Computed values

At the r2SCAN+rVV10 level, Ba$_4$TaP$_4$ (P4$_2$/nmc, no. 137) shows a nearest neighbours (Ta–P) of 2.40 Å and a nearest neighbours (Ba–P) of 3.29 Å.
According to r2SCAN, Cd3ZnF8 (Pm-3m) has a theoretical least direct gap of 3.91 eV.
At the r2SCAN+rVV10 level, HgGaSeCl (P3m1) shows a volume of 27.7 Å³ per atom.
At the r2SCAN+U+rVV10 level, KCdCo2Cl8 (P-1) shows a field gradient Vzz (Co) of -5.58 ×10²¹ V/m², a field gradient's asymmetry (Co) of 0.07, a quadrupole coupling size (Co) of 56.7 MHz and a highest NQR line (Co) of 12.1 MHz.
At the r2SCAN level, BaCdGe (P6$_3$/mmc, no. 194) shows an elastic constant (C11) of 94.8 GPa, an elastic constant (C12) of 23.7 GPa, an elastic constant (C13) of 22.0 GPa, an elastic constant (C33) of 51.9 GPa and an elastic constant (C44) of 26.8 GPa.
According to r2SCAN+U, cubic quadruple perovskite PbMn$_7$O$_{12}$ has a nearest neighbours (Mn–O) of 1.93 Å and a nearest neighbours (Pb–O) of 2.70 Å.
According to r2SCAN, Ca$_4$GaSn$_3$ (Pmm2, no. 25) has a mean Bader charge (Ca) of 1.36 e, a mean Bader charge (Ga) of -1.25 e and a mean Bader charge (Sn) of -1.40 e.
According to r2SCAN, Ca$_2$Cu$_{15}$Zn$_2$ (R$\bar{3}$m, no. 166) has a field gradient Vzz (Ca) of 1.12 ×10²¹ V/m², a field gradient's asymmetry (Ca) of 0.00, a quadrupole coupling size (Ca) of 1.11 MHz, a highest NQR line (Ca) of 0.238 MHz, a field gradient Vzz (Zn) of 2.65 ×10²¹ V/m² and a field gradient's asymmetry (Zn) of 0.00.
According to r2SCAN, SrPt$_2$Al$_2$ (I4/mmm, no. 139) has an elastic constant (C11) of 139 GPa, an elastic constant (C12) of 72.0 GPa, an elastic constant (C13) of 79.8 GPa, an elastic constant (C33) of 131 GPa, an elastic constant (C44) of 44.2 GPa and an elastic constant (C66) of 29.3 GPa.
At the r2SCAN level, Ti$_3$NiBi (P2$_1$/m, no. 11) shows a resistivity times mean free path along worst axis of 67.3 ×10⁻¹⁶ Ω m².
According to r2SCAN, La$_3$Pt$_2$Ga$_9$ (Immm, no. 71) has a resistivity times mean free path along worst axis of 37.1 ×10⁻¹⁶ Ω m².
At the r2SCAN+rVV10 level, CsRhIrSb$_2$ (I$\bar{4}$m2, no. 119) shows an interband ε2 (0.5 eV) of 4.5, an interband ε2 (0.75 eV) of 7.4, an interband ε2 (1 eV) of 7.8, an interband ε2 (1.25 eV) of 7.7, an interband ε2 (1.5 eV) of 8.6 and an interband ε2 (2 eV) of 15.